First-principles data

Compound, Symmetry, System, Functional, Remark, Result, measured
cubic TiMo₂Ir, "F4̄3m, no. 216", keeping the TiMo₂Al lattice, vdW-DF-cx, -, electronic density of states near the Fermi level (within about 0.2 eV) 0.878 states/eV per atom; average Fermi velocity 3.118 10⁵ m/s, -
MgSc3Ru2, P4/mmm, -, r2SCAN, -, length of lattice vector a 3.236 angstrom; unit-cell parameter c 10.83 angstrom; mass per unit volume 5.289 g/cm^3; average nearest-neighbor distance ⟨dNN⟩ 2.811 angstrom, -
tetragonal SrNi₂Si₂, "I4/mmm, no. 139", -, PBEsol, -, lowest Γ-point phonon frequency excluding acoustic modes (imaginary reported as negative) 121.7 cm^-1; phonon-limited basal-plane resistivity at 300 K 23.46 μΩ-cm; phonon-limited resistivity along the c axis at 300 K 23.36 μΩ-cm; electron-phonon mass enhancement parameter λ 0.545; average distance an electron travels between collisions at 300 K 4.571 nm, -
VWTiRu, F-43m, -, OFR2, -, formation enthalpy -0.12 eV/atom, -
tetragonal Ta₂W₂Co, "I4/mmm, no. 139", -, PBEsol+SOC, not the ground state, net spin moment 0.28 Bohr magnetons per atom, -
orthorhombic ordered Cd₀.₂₅Hg₀.₅Zn₀.₂₅Te₀.₂₅S₀.₇₅, "Amm2, no. 38", sheared by +6.75% between the [010] and [001] axes, Stillinger-Weber (force field), without LO-TO splitting, highest Γ-point phonon frequency 404 cm^-1, -
B2PSb, R3m, +1.5% uniaxial strain along [0001], PET-OMat-S+D3(BJ) (machine-learned potential), -, V/N 14.8 A^3/atom, -
orthorhombic Y₂Mn₂FeCoGe₄, "C222, no. 21", -, PBEsol, -, electronic density of states near the Fermi level (within about 0.2 eV) 0.588 states/eV per atom; degree of spin polarisation around EF -18.05 %; maximum atom-resolved spin moment 2.364 μ_B, -
NbPtCu4, F-43m, "+1.6% biaxial strain in the (110) plane, other dimensions held", MACE-MPA-0 (machine-learned potential), without LO-TO splitting, highest Γ-point phonon frequency 295 cm^-1, -
cubic LaFeO₃, "Pm3̄m, no. 221", -, HSE06, -, frequency of the highest optical mode at Γ in the computed cell 821.1 cm^-1; maximum atom-resolved spin moment 4.168 μ_B, LaFeO3 (Pnma): ordered moment = 4.6 μB (for Fe)
tetragonal Ta₃In, "P4/mmm, no. 123", -, HSE06, -, C13 122.2 GPa; C33 236.8 GPa; C44 107.2 GPa; Poisson's ratio (Hill) 0.285; polycrystalline longitudinal sound velocity 4.423 km s⁻¹; vt (polycrystal) 2.426 km s⁻¹, -
orthorhombic CaLaNiCu, "Amm2, no. 38", -, r²SCAN+rVV10, -, V/N 22.8 A^3/atom, -
tetragonal NiAl₄Ga, "P4/mmm, no. 123", -, PET-OMat-S (machine-learned potential), without LO-TO splitting, highest Γ-point phonon frequency 310 cm^-1, -
triclinic Ca₂Sb₂O₇, "P1̄, no. 2", -, PBEsol+U, -, hole effective mass (harmonic mean over directions) 3.999 m0, -
triclinic Y₃CuO₆, "P1̄, no. 2", -, HSE06, -, computed energy band gap 2.26 eV, -
tetragonal ordered Sc₀.₂₅In₀.₂₅Al₀.₅N, "P4̄m2, no. 115", biaxially strained by +2.4% in the (100) plane, HSE06, -, computed smallest valence-to-conduction band gap at the same k-point 2.793 eV, -
monoclinic ordered HgGeP₁.₅Sb₀.₅, "C2, no. 5", keeping the Hg₂Ge₂P₃As lattice, PET-MAD-S 1.6 (machine-learned potential), -, lowest Γ-point phonon frequency excluding acoustic modes (imaginary reported as negative) 32.55 cm^-1, -
monoclinic NiGa₂S₄, "C2/m, no. 12", -, r²SCAN+rVV10, -, net spin moment 0.00 Bohr magnetons per atom, -
tetragonal BeCdGe₂Bi₄, "I4̄, no. 82", -, SG4, -, electronic density of states near the Fermi level (within about 0.2 eV) 0.136 states/eV per atom, -
cubic TaRuCoZn, "F4̄3m, no. 216", -, HSE06, doubtful, computed energy band gap 0.24 eV, -
trigonal In₆NP₄As, "P3m1, no. 156", pressure: 0.5 GPa, r2SCAN, -, lowest Γ-point phonon frequency excluding acoustic modes (imaginary reported as negative) 32.11 cm^-1, -
cubic Pt₇Cu, "Fm3̄m, no. 225", -, SG4, -, electronic density of states near the Fermi level (within about 0.2 eV) 1.170 states/eV per atom, -
NaInS2, P-3m1, -, GW (G0W0@HSE06), -, computed smallest valence-to-conduction band gap at the same k-point 3.598 eV, -
tetragonal Rh₂PdZn₃, "P4/mmm, no. 123", biaxially strained by -0.5% in the (100) plane, r2SCAN, -, unit-cell parameter c 8.932 angstrom; mass per unit volume 10.48 g/cm^3; average nearest-neighbor distance ⟨dNN⟩ 2.579 angstrom; shortest Pd–neighbor distance in the first coordination shell 2.627 angstrom; distance from Pd to its farthest first-shell neighbor 2.627 angstrom; ε⊥ (normal to the (100) plane) 0.631 %, -
tetragonal Sc₂AsSe, "P4/mmm, no. 123", -, TM, -, electronic density of states near the Fermi level (within about 0.2 eV) 0.389 states/eV per atom; average Fermi velocity 6.323 10⁵ m/s, -
orthorhombic ordered Ba₀.₅Sr₀.₅PbO₃, "Imm2, no. 44", -, PBEsol, -, lowest Γ-point phonon frequency excluding acoustic modes (imaginary reported as negative) -74.59 cm^-1, -
tetragonal LaTi₂InC, "P4/mmm, no. 123", keeping the LaTi₂AlC lattice, LDA, -, computed energy band gap 0.00 eV, -
KCuGaBO4, I-4, -, MS1, -, V/N 11.0 A^3/atom, -
cubic AuSbSn, "F4̄3m, no. 216", -, r2SCAN, -, computed energy band gap 0.00 eV, -
trigonal Pd₂CuSn₂, "P3̄m1, no. 164", -, PET-OMat-S (machine-learned potential), -, V/N 19.0 A^3/atom, -
tetragonal BaZnIn₃, "I4mm, no. 107", -, r2SCAN, -, formation enthalpy -0.48 eV/atom, -
monoclinic PbHgBr₂I₂, "C2/m, no. 12", -, r²SCAN+rVV10, -, formation enthalpy -0.88 eV/atom, -